DFT results

- monoclinic SrPb2C3O9 [C2]: PBEsol (remark: doubtful: the cell and its end members may not have kept one structure) E_mix (ref. PbCO3 and SrCO3, both R32) -3.096 meV/atom
- monoclinic Sr2PbC3O9 [C2]: AM05 (remark: doubtful: it includes the strain energy of another functional's geometry) E_mix (ref. PbCO3 and SrCO3, both R32) -5.309 meV/atom